Ge3Si in R3m, rhombohedral / PBE / lowest Γ-point phonon frequency excluding acoustic modes (imaginary reported as negative) 65.75 cm-1
Cd2Zn3S5 in R3m, rhombohedral / WC / harmonic mean of the directional hole effective masses 0.439 m0
MgNiO2 in C2/m, monoclinic, (001) in-plane biaxial strain of +0.75% / PET-OMat-S (machine-learned potential) / atomic volume 9.6 Å³ per atom
La3Al in Pm-3m, cubic, using the La3Zn cell parameters / PBEsol (remark: doubtful) / electronic DOS in a window of about ±0.2 eV centered on the Fermi energy 1.203 states/eV per atom / average vF 3.200 10⁵ m/s